Simulation summary

Task: estimate the r2SCAN result for Cu3Ti4Zn2 in C2/m (remark: metallic, and in good metals electrons carry most of the heat).
Answer: K/G 2.59, speed of sound (longitudinal) 5.37 km s⁻¹, transverse speed of sound 2.71 km s⁻¹, Debye-averaged speed of sound 3.04 km s⁻¹, Debye characteristic temperature 372 K and minimum lattice contribution to the thermal conductivity 1.0 W/mK

Q: What does r2SCAN give for ScZr2Zn2 in Cmcm (remark: metallic, and in good metals electrons carry most of the heat)?
A: The K/G is 2.31, the speed of sound (longitudinal) is 4.94 km s⁻¹, the transverse speed of sound is 2.59 km s⁻¹, the Debye-averaged speed of sound is 2.90 km s⁻¹, the Debye characteristic temperature is 321 K and the minimum lattice contribution to the thermal conductivity is 0.78 W/mK.

Task: estimate the r2SCAN+U+rVV10 result for Ni2Ge(BO3)2 in R-3.
Answer: K/G 2.25, speed of sound (longitudinal) 6.93 km s⁻¹, transverse speed of sound 3.66 km s⁻¹, Debye-averaged speed of sound 4.09 km s⁻¹, Debye characteristic temperature 563 K and minimum lattice contribution to the thermal conductivity 1.7 W/mK

Q: What does r2SCAN+rVV10 give for C14H13NO3S in P-1?
A: The K/G is 2.52, the speed of sound (longitudinal) is 3.51 km s⁻¹, the transverse speed of sound is 1.79 km s⁻¹, the Debye-averaged speed of sound is 2.01 km s⁻¹, the Debye characteristic temperature is 282 K and the minimum lattice contribution to the thermal conductivity is 0.88 W/mK.

Q: What does r2SCAN give for Pt2RuSc4 in R-3m (remark: metallic, and in good metals electrons carry most of the heat)?
A: The K/G is 2.34, the speed of sound (longitudinal) is 4.80 km s⁻¹, the transverse speed of sound is 2.51 km s⁻¹, the Debye-averaged speed of sound is 2.80 km s⁻¹, the Debye characteristic temperature is 312 K and the minimum lattice contribution to the thermal conductivity is 0.76 W/mK.

Task: estimate the r2SCAN result for Ni3V in Pmmn (remark: metallic, and in good metals electrons carry most of the heat).
Answer: K/G 2.66, speed of sound (longitudinal) 6.44 km s⁻¹, transverse speed of sound 3.22 km s⁻¹, Debye-averaged speed of sound 3.61 km s⁻¹, Debye characteristic temperature 486 K and minimum lattice contribution to the thermal conductivity 1.5 W/mK

Q: What does r2SCAN give for CuIr3La2Si4 in P-4m2 (remark: metallic, and in good metals electrons carry most of the heat)?
A: The K/G is 3.38, the speed of sound (longitudinal) is 4.76 km s⁻¹, the transverse speed of sound is 2.19 km s⁻¹, the Debye-averaged speed of sound is 2.47 km s⁻¹, the Debye characteristic temperature is 282 K and the minimum lattice contribution to the thermal conductivity is 0.75 W/mK.

Task: estimate the r2SCAN result for K2MoAs2O9 in P21/c.
Answer: K/G 1.93, speed of sound (longitudinal) 4.25 km s⁻¹, transverse speed of sound 2.35 km s⁻¹, Debye-averaged speed of sound 2.62 km s⁻¹, Debye characteristic temperature 310 K and minimum lattice contribution to the thermal conductivity 0.79 W/mK

Task: estimate the r2SCAN result for Ag5Au5Zn2 in C2/m (remark: metallic, and in good metals electrons carry most of the heat).
Answer: K/G 4.98, speed of sound (longitudinal) 3.36 km s⁻¹, transverse speed of sound 1.34 km s⁻¹, Debye-averaged speed of sound 1.52 km s⁻¹, Debye characteristic temperature 176 K and minimum lattice contribution to the thermal conductivity 0.51 W/mK

Q: What does r2SCAN give for BaCa4Si3 in P4/mmm (remark: metallic, and in good metals electrons carry most of the heat)?
A: The K/G is 1.47, the speed of sound (longitudinal) is 5.34 km s⁻¹, the transverse speed of sound is 3.19 km s⁻¹, the Debye-averaged speed of sound is 3.53 km s⁻¹, the Debye characteristic temperature is 338 K and the minimum lattice contribution to the thermal conductivity is 0.67 W/mK.

Q: What does r2SCAN+rVV10 give for CaLaSe4Y2 in P2/m (remark: metallic, and in good metals electrons carry most of the heat)?
A: The K/G is 1.79, the speed of sound (longitudinal) is 4.86 km s⁻¹, the transverse speed of sound is 2.75 km s⁻¹, the Debye-averaged speed of sound is 3.06 km s⁻¹, the Debye characteristic temperature is 311 K and the minimum lattice contribution to the thermal conductivity is 0.67 W/mK.

Task: estimate the r2SCAN result for CsHg in P-1 (remark: metallic, and in good metals electrons carry most of the heat).
Answer: K/G 2.66, speed of sound (longitudinal) 1.40 km s⁻¹, transverse speed of sound 0.70 km s⁻¹, Debye-averaged speed of sound 0.78 km s⁻¹, Debye characteristic temperature 64 K and minimum lattice contribution to the thermal conductivity 0.12 W/mK